Task: estimate the DFT (r2SCAN) result for orthorhombic Er₂NiS (space group Cmcm).
Answer: E_f -1.36 eV per atom